Calculated properties

r²SCAN predicts that TiCoNi₂Al₂ in #156 has a D(E) averaged from about 0.2 eV below to about 0.2 eV above EF of 0.746 states/eV per atom.

LDA gives HgI in #216 a D(E) averaged from about 0.2 eV below to about 0.2 eV above EF of 0.801 states/eV per atom and a Fermi-surface average of vF of 3.710 10⁵ m/s.

PBEsol gives ZrTiN₂ in #123 a D(E) averaged from about 0.2 eV below to about 0.2 eV above EF of 0.412 states/eV per atom, a Fermi-surface average of vF of 7.319 10⁵ m/s and a relative total energy (P6̄m2 phase taken as zero) of -49.05 meV per atom.

PBEsol predicts that WTiO4 in Cmmm has a D(E) averaged from about 0.2 eV below to about 0.2 eV above EF of 0.619 states/eV per atom.

LDA gives MoSn₂S₃Se₃ in #156 (at 0.5 GPa) (remark: doubtful) a D(E) averaged from about 0.2 eV below to about 0.2 eV above EF of 0.205 states/eV per atom.

WC gives RuNiCuAl in P4mm (+2% uniaxial strain along [001], other dimensions held) a D(E) averaged from about 0.2 eV below to about 0.2 eV above EF of 1.007 states/eV per atom, a Fermi-surface average of vF of 2.575 10⁵ m/s, an E_strain of 4.003 meV per atom and a uniaxial normal stress (compression negative) of 4.968 GPa.

PBE predicts that Fe2PBi in P-6m2 (at 7.5 GPa) has a D(E) averaged from about 0.2 eV below to about 0.2 eV above EF of 1.025 states/eV per atom, a Fermi-surface average of vF of 2.265 10⁵ m/s, a spin polarization ratio near the Fermi energy of -63.75 % and a maximum site-projected spin moment of 0.983 μ_B.

LAK predicts that HfMoS5 in I4mm (on the lattice of VMoS5) has a D(E) averaged from about 0.2 eV below to about 0.2 eV above EF of 0.437 states/eV per atom.

PBEsol predicts that Ba2TiTaO6 in P4/mmm (+2.4% uniaxial strain along [001], other dimensions held) has a D(E) averaged from about 0.2 eV below to about 0.2 eV above EF of 0.232 states/eV per atom, an E_strain of 6.442 meV per atom and a uniaxial normal stress (compression negative) of 6.660 GPa.

LDA predicts that Ru in #225 has a D(E) averaged from about 0.2 eV below to about 0.2 eV above EF of 1.099 states/eV per atom and a Fermi-surface average of vF of 6.700 10⁵ m/s.

vdW-DF gives TiNbRu₄Al₂ in #123 (biaxially strained by -1% in the (001) plane) a D(E) averaged from about 0.2 eV below to about 0.2 eV above EF of 0.632 states/eV per atom, an E_strain of 3.340 meV per atom and a half-trace of the in-plane stress tensor (compression negative) of -3.728 GPa.

PBE gives Sb₂V₂P₃Cl₃ in #25 a D(E) averaged from about 0.2 eV below to about 0.2 eV above EF of 0.630 states/eV per atom, a spin polarization ratio near the Fermi energy of 46.46 % and a maximum site-projected spin moment of 1.655 μ_B.